Simulation summary

Formula; Case; Theory; Remark; N 1s binding energy (referenced to the vacuum level of the adsorbate-free surface, calibrated to one measured line) [eV]; XPS chemical shift of N 1s from the substrate component [eV]
bare AlN(10-10); "surface N atom (bonded to H and 3 Al; level with the adsorbate-free surface's top heavy atom) beside reacted HF (split into F (on Al) and H (on N)), coverage 1.08 per nm²"; PBEsol ΔSCF on r²SCAN+rVV10 geometries; "its lab check passed, but had no case like this; other products may be lower"; 402.45; 1.10